Q: What does r2SCAN+U give for t-LiMnO$_{2}$?
A: The mean voltage of taking out all its Li is 3.33 V.